Formula, Symmetry, Case, Theory, Result, expt.
SbF3, Ama2, -, r2SCAN+D3(BJ), onset of strong absorption (10 per μm) 5.403 eV; reflectance at 589 nm 7.623 %; refractive index at 589 nm 1.763; extinction coefficient at 589 nm 0.000; refractive index at 193 nm 1.502; extinction coefficient at 193 nm 1.207, "refractive index 1.667 (at 589 nm, greatest principal value)"
PbMgSe2, Pmc2_1, -, SCAN0, onset of strong absorption (10 per μm) 3.832 eV; reflectance at 589 nm 17.98 %; refractive index at 589 nm 2.472; extinction coefficient at 589 nm 0.000; refractive index at 193 nm 1.787; extinction coefficient at 193 nm 1.935, -
SrCa3Po4, Pm-3m, -, PBEsol, onset of strong absorption (10 per μm) 2.271 eV; reflectance at 589 nm 32.92 %; refractive index at 589 nm 3.671; extinction coefficient at 589 nm 0.268; refractive index at 193 nm 1.094; extinction coefficient at 193 nm 2.164, -
Lu2O3, Cmcm, -1% biaxial strain in the (010) plane, HSE06, onset of strong absorption (10 per μm) 5.343 eV; reflectance at 589 nm 11.71 %; refractive index at 589 nm 2.040; extinction coefficient at 589 nm 0.000; refractive index at 193 nm 2.429; extinction coefficient at 193 nm 0.258, "unstrained Lu2O3 (Ia-3): refractive index 1.93 (ceramic, at 532 nm)"
K2LiRhF6, Fm-3m, -, r²SCAN, onset of strong absorption (10 per μm) 5.737 eV; reflectance at 589 nm 5.756 %; refractive index at 589 nm 1.631; extinction coefficient at 589 nm 0.000; refractive index at 193 nm 1.733; extinction coefficient at 193 nm 0.496, -
TlAgMnSnI6, R3, -, optPBE-vdW, onset of strong absorption (10 per μm) 2.017 eV; reflectance at 589 nm 32.23 %; refractive index at 589 nm 3.491; extinction coefficient at 589 nm 0.660; refractive index at 193 nm 1.702; extinction coefficient at 193 nm 1.322, -
CsKSe, P4/nmm, on the lattice of CsTlSe, r²SCAN, onset of strong absorption (10 per μm) 3.611 eV; reflectance at 589 nm 12.26 %; refractive index at 589 nm 2.078; extinction coefficient at 589 nm 0.000; refractive index at 193 nm 1.278; extinction coefficient at 193 nm 1.079, -
perovskite YScO3, -, "-3% uniaxial strain along [001], other dimensions held", PBEsol, onset of strong absorption (10 per μm) 4.911 eV; reflectance at 589 nm 15.17 %; refractive index at 589 nm 2.276; extinction coefficient at 589 nm 0.000; refractive index at 193 nm 2.640; extinction coefficient at 193 nm 1.269, -
Y6ScAlN8, P2/m, -, HSE06, onset of strong absorption (10 per μm) 2.192 eV; reflectance at 589 nm 26.47 %; refractive index at 589 nm 3.065; extinction coefficient at 589 nm 0.386; refractive index at 193 nm 2.532; extinction coefficient at 193 nm 0.912, -
Sn4PbCdSe6, C2/m, -, TPSS, onset of strong absorption (10 per μm) 1.071 eV; reflectance at 589 nm 57.24 %; refractive index at 589 nm 5.041; extinction coefficient at 589 nm 3.265; refractive index at 193 nm 1.259; extinction coefficient at 193 nm 1.543, -
BeHg3SeTe3, Amm2, at 3 GPa, TASK, onset of strong absorption (10 per μm) 2.113 eV; reflectance at 589 nm 30.69 %; refractive index at 589 nm 3.416; extinction coefficient at 589 nm 0.459; refractive index at 193 nm 2.229; extinction coefficient at 193 nm 1.634, -
Al2Se3, Pna2_1, -, PBEsol, onset of strong absorption (10 per μm) 2.316 eV; reflectance at 589 nm 31.49 %; refractive index at 589 nm 3.515; extinction coefficient at 589 nm 0.371; refractive index at 193 nm 2.040; extinction coefficient at 193 nm 2.451, -
chalcopyrite ZnSnP2, -, -1% biaxial strain in the (001) plane, PBEsol, onset of strong absorption (10 per μm) 1.806 eV; reflectance at 589 nm 42.67 %; refractive index at 589 nm 4.357; extinction coefficient at 589 nm 1.304; refractive index at 193 nm 1.269; extinction coefficient at 193 nm 2.565, -
Rb2AgBiF6, Fm-3m, on the lattice of Rb2AgYF6, PBEsol, onset of strong absorption (10 per μm) 2.995 eV; reflectance at 589 nm 9.828 %; refractive index at 589 nm 1.913; extinction coefficient at 589 nm 0.000; refractive index at 193 nm 1.765; extinction coefficient at 193 nm 0.412, -
BaSrBi2O6, Cm, -, r²SCAN, onset of strong absorption (10 per μm) 1.299 eV; reflectance at 589 nm 10.06 %; refractive index at 589 nm 1.587; extinction coefficient at 589 nm 0.604; refractive index at 193 nm 2.147; extinction coefficient at 193 nm 1.147, -
Ga4AlP5, I-4m2, -, PBEsol, onset of strong absorption (10 per μm) 2.660 eV; reflectance at 589 nm 33.97 %; refractive index at 589 nm 3.793; extinction coefficient at 589 nm 0.052; extinction coefficient at 193 nm 2.756, -
Sc2MnTeO8, Cmmm, spins alternating (110) planes, TPSSh, onset of strong absorption (10 per μm) 3.282 eV; reflectance at 589 nm 16.36 %; refractive index at 589 nm 2.359; extinction coefficient at 589 nm 0.002; refractive index at 193 nm 2.180; extinction coefficient at 193 nm 0.893, -
SrB2PtO6, R-3, -, r²SCAN, onset of strong absorption (10 per μm) 3.006 eV; reflectance at 589 nm 14.90 %; refractive index at 589 nm 2.258; extinction coefficient at 589 nm 0.000; refractive index at 193 nm 1.459, -
chalcopyrite-type CuPN2, -, -0.8% uniaxial strain along [001], r²SCAN, onset of strong absorption (10 per μm) 3.511 eV; reflectance at 589 nm 19.03 %; refractive index at 589 nm 2.548; extinction coefficient at 589 nm 0.000; refractive index at 193 nm 2.178; extinction coefficient at 193 nm 0.996, -
MgCdTe2, Amm2, +1% uniaxial strain along [010], SOGGA, onset of strong absorption (10 per μm) 2.501 eV; reflectance at 589 nm 27.43 %; refractive index at 589 nm 3.188; extinction coefficient at 589 nm 0.183; refractive index at 193 nm 1.131; extinction coefficient at 193 nm 2.452, -
KAgPtF6, P312, "+2% biaxial strain in the (0001) plane, other dimensions held", r²SCAN, onset of strong absorption (10 per μm) 2.558 eV; reflectance at 589 nm 7.181 %; refractive index at 589 nm 1.732; extinction coefficient at 589 nm 0.000; refractive index at 193 nm 1.502; extinction coefficient at 193 nm 0.395, -
hexagonal WSi2, -, +2% uniaxial strain along [0001], PBEsol, onset of strong absorption (10 per μm) 1.215 eV; reflectance at 589 nm 54.66 %; refractive index at 589 nm 5.129; extinction coefficient at 589 nm 2.772; refractive index at 193 nm 2.270; extinction coefficient at 193 nm 3.670, "unstrained WSi2 (C11b, I4/mmm): refractive index 3.369 (single crystal, at 400 nm, along c, reflectivity and ellipsometry)"
Sn2MgO3, Pmn2_1, +1% biaxial strain in the (001) plane, LAK, onset of strong absorption (10 per μm) 2.193 eV; reflectance at 589 nm 24.54 %; refractive index at 589 nm 2.911; extinction coefficient at 589 nm 0.366; refractive index at 193 nm 1.683; extinction coefficient at 193 nm 0.966, -
MgZnSnO4, Cm, -, HSE06, onset of strong absorption (10 per μm) 4.840 eV; reflectance at 589 nm 8.106 %; refractive index at 589 nm 1.796; extinction coefficient at 589 nm 0.000; refractive index at 193 nm 1.964; extinction coefficient at 193 nm 0.323, -
wurtz-stannite Cu2CdSiS4, -, at 7.5 GPa, HSE06, onset of strong absorption (10 per μm) 4.153 eV; reflectance at 589 nm 18.57 %; refractive index at 589 nm 2.514; extinction coefficient at 589 nm 0.000; refractive index at 193 nm 2.643; extinction coefficient at 193 nm 1.421, -
KCN, Cc, at 1 GPa, DD-PBE0, onset of strong absorption (10 per μm) 10.54 eV; reflectance at 589 nm 3.186 %; refractive index at 589 nm 1.435; extinction coefficient at 589 nm 0.000; refractive index at 193 nm 1.506; extinction coefficient at 193 nm 0.000, "KCN (Fm-3m) at ambient pressure: refractive index 1.41 (single crystal, at 589 nm, 298 K)"
Ge, P4_32_12, +3% biaxial strain in the (100) plane, mBJ, onset of strong absorption (10 per μm) 1.324 eV; reflectance at 589 nm 59.06 %; refractive index at 589 nm 5.826; extinction coefficient at 589 nm 3.213; refractive index at 193 nm 0.852; extinction coefficient at 193 nm 2.446, "unstrained Ge (diamond, Fd-3m): refractive index 4.1016 (single crystal, at 2058.1 nm, 300 K)"
AgYS2O8, C2/m, -, mTASK, onset of strong absorption (10 per μm) 8.142 eV; reflectance at 589 nm 4.341 %; refractive index at 589 nm 1.526; extinction coefficient at 589 nm 0.000; refractive index at 193 nm 1.673; extinction coefficient at 193 nm 0.014, -
SrBiO3, P2_1/c, "+3% biaxial strain in the (010) plane, other dimensions held", r²SCAN, onset of strong absorption (10 per μm) 1.329 eV; reflectance at 589 nm 11.73 %; refractive index at 589 nm 1.914; extinction coefficient at 589 nm 0.426; refractive index at 193 nm 1.716; extinction coefficient at 193 nm 1.438, -
ordered AlP0.4As0.6, I-4m2, at 4 GPa, PBEsol, onset of strong absorption (10 per μm) 3.194 eV; reflectance at 589 nm 30.23 %; refractive index at 589 nm 3.443; extinction coefficient at 589 nm 0.002; refractive index at 193 nm 1.140; extinction coefficient at 193 nm 2.675, -
BTe, P-3m1, -, rev-vdW-DF2, onset of strong absorption (10 per μm) 2.608 eV; reflectance at 589 nm 33.90 %; refractive index at 589 nm 3.788; extinction coefficient at 589 nm 0.000; refractive index at 193 nm 1.422; extinction coefficient at 193 nm 2.625, -
Hg5S4Te, I-4, -, TASK, onset of strong absorption (10 per μm) 1.858 eV; reflectance at 589 nm 25.42 %; refractive index at 589 nm 2.906; extinction coefficient at 589 nm 0.575; refractive index at 193 nm 2.024; extinction coefficient at 193 nm 0.811, -